Calculated properties

Calculations on the reaction NH3(g) → NH2* + H* (dissociative adsorption) at the two atoms of one dimer (bare Si and bare Si) on clean Si(001)-2×1 (2.36 nm² cell) with r2SCAN+rVV10 yield a TS distance between the N and Si atoms that become bonded of 1.84 Å, a TS distance between the H and Si atoms that become bonded of 1.79 Å, a TS bond length of the N–H bond that is cleaved of 1.44 Å and a ν_i(TS), lower bound of 1383 cm⁻¹.